Formula & Space group & Method & Result \\
\hline
CaRhP & P63/mmc & DFT-r2SCAN & energy of formation -1.08 eV/atom \\
WRuNi2 & I-4m2 & DFT-HSE06 & calculated band gap 0.00 eV \\
InBPSb & P21/m & DFT-HSE06 & lowest optical phonon at the zone centre (negative if imaginary) -185.6 cm⁻¹ \\
SrS3 & P-421m & evGW0@r2SCAN & calculated smallest direct gap 3.273 eV \\